DFT results

When the oxygen vacancy complexed with fluorine in the vicinity of the interface of amorphous Al₂O₃ with bixbyite-type In₂O₃(001) (2.4 Å from interface 1, on the bixbyite In₂O₃ side) is calculated with HISS (remark: one site in one model; not checked against measurements), the ΔEr (exothermic if negative) for passivation with F₂ molecules as the atom source or sink, at εF = midgap of In₂O₃ (bixbyite) is -3.71 eV and the passivation reaction energy (negative if exothermic) from HF, releasing 1/2 H2 (Fermi level at mid-gap of bixbyite In2O3) is -0.67 eV.

We ran HISS on O vacancy with added F near the amorphous SiO₂/amorphous InGaZnO₄ interface (2.2 Å into the a-InGaZnO₄ from interface 1) (remark: one site in one model; a lower structure may be missing; not checked against measurements) and found that its defect passivation energy, F₂ molecule reference, mid-gap Fermi level of amorphous InGaZnO₄ (negative = energy released) is -3.43 eV and its E_reaction (passivation by HF, −1/2 H₂) at EF = E_midgap of a-InGaZnO₄, negative for exothermic is -0.39 eV.

We ran HSE06 on an O vacancy with added F near the interface of SiO2 on the polar faces of 4H-SiC (a-SiO₂, 0.9 Å from interface 1 with the Si-terminated (0001) face of 4H-SiC) (remark: one site in one model; not checked against measurements) and found that its passivation energy E_pass vs. F₂ molecules at EF = Ev + Eg/2 of 4H-SiC (exothermic if negative) is -4.35 eV and its passivation reaction energy (negative if exothermic) from HF, releasing 1/2 H2 (Fermi level at mid-gap of 4H-SiC) is -1.45 eV.

We ran r2SCAN on C_O with added F near the a-Al₂O₃/a-InGaZnO₄ interface (1.2 Å into the a-InGaZnO₄ from interface 1) (remark: one site in one model; includes a wider rearrangement of the stack; a nearby site is lower; a lower state of another sort isn't counted; not checked against measurements) and found that its defect passivation energy, F₂ molecule reference, mid-gap Fermi level of amorphous InGaZnO₄ (negative = energy released) is -2.25 eV and its E_reaction (passivation by HF, −1/2 H₂) at EF = E_midgap of a-InGaZnO₄, negative for exothermic is 0.56 eV.

When a Si dangling bond (backed by two Si and one O) with added F near the interface of HfO2/nitrided SiO2 on Si(001) (0.4 Å into the Si from interface 4, the lower (001) face of Si against SiO2) is calculated with HSE06 (remark: one site in one model; the site was built around H, so may be tight; a lower structure may be missing; not checked against measurements), the energy of the passivation reaction with respect to free F₂ molecules, for a Fermi level at the center of the Si bandgap (negative values exothermic) is -5.41 eV and the defect passivation energy with HF as the reactant and 1/2 H₂ as the byproduct (Fermi energy at the center of the silicon bandgap, negative if exothermic) is -2.51 eV.

When O vacancy with added F near the amorphous Al₂O₃/amorphous In₃GaZn₂O₈ interface (2.2 Å into the a-Al₂O₃ from interface 1) is calculated with HISS (remark: one site in one model; a nearby site is lower; a lower state of another sort isn't counted; a lower structure may be missing; not checked against measurements), the defect passivation energy, F₂ molecule reference, mid-gap Fermi level of amorphous In₃GaZn₂O₈ (negative = energy released) is -3.94 eV and the E_reaction (passivation by HF, −1/2 H₂) at EF = E_midgap of a-In₃GaZn₂O₈, negative for exothermic is -0.90 eV.

When oxygen vacancy with 2 incorporated fluorine atoms near the interface of amorphous HfO₂ on amorphous InGaZnO₄ (0.0 Å into the a-HfO₂ from interface 1) is calculated with HSE06 (remark: one site in one model; includes a wider rearrangement of the stack; a lower structure may be missing; not checked against measurements), the defect passivation energy, F₂ molecule reference, mid-gap Fermi level of amorphous InGaZnO₄ (negative = energy released) is -4.36 eV and the ΔE for passivation by 2 HF with H₂ released, negative if exothermic, EF at mid-gap of a-InGaZnO₄ is 1.45 eV.

We ran r2SCAN on oxygen vacancy with 2 incorporated fluorine atoms near the interface of amorphous HfO₂ on amorphous InGa₃Zn₂O₈ (5.8 Å into the a-HfO₂ from interface 1) (remark: one site in one model; a lower structure may be missing; not checked against measurements) and found that its defect passivation energy, F₂ molecule reference, mid-gap Fermi level of amorphous InGa₃Zn₂O₈ (negative = energy released) is -5.59 eV and its ΔE for passivation by 2 HF with H₂ released, negative if exothermic, EF at mid-gap of a-InGa₃Zn₂O₈ is 0.04 eV.